crystal & symmetry & case & theory & theoretical electronic band gap [eV] \\
\hline
Mg3H4Si2O9 & P31m & sheet, 1 layer & r2SCAN+D3(BJ) & 4.17 \\
Fe4PdPtB4 & P4/m, tetragonal & - & PBEsol+DMFT & 0.00 \\
CaO2 & Pa-3, cubic & - & r2SCAN & 4.00 \\
Ag2V3S6Se & P-62m, hexagonal & (10-10) surface plane, 9.4 Å thick & PBEsol & 0.00 \\
Ta5Nb3 & P4/mmm & (110) surface, 9.3 Å film & HSE06 & 0.00 \\
Na4BaAs2 & R-3m, rhombohedral & (10-11) surface plane, 12.8 Å thick & PBEsol & 0.00 \\
Ga3AlN2P2 & R3m & - & LDA & 0.00 \\
MgGa12 & Im-3, cubic & (001) surface plane, 11.6 Å thick & PBEsol & 0.00 \\
ordered Ga0.2Al0.8P0.2Sb0.8 & Imm2, orthorhombic & - & HISS & 1.40 \\
MgScZr2 & Pmm2, orthorhombic & (110) surface plane, 7.7 Å thick & PBEsol & 0.00 \\
Hf3S5Te & P31m, trigonal & two-dimensional (2D) nanosheet, 1L nanosheet & HSE06+D3 & 1.62 \\
Ti2TaSn & P4/mmm, tetragonal & (110) surface plane, 4.8 Å thick & PBEsol+DMFT & 0.00 \\